Computed values

Task: estimate the evGW0@r2SCAN result for rhombohedral barium selenide (space group #160).
Answer: calculated lowest direct band-gap energy E_dir 3.763 eV
Measurements on BaSe (NaCl type, Fm-3m) find a smallest direct gap of 3.66 eV (single crystal, 2 K, direct gap at X point).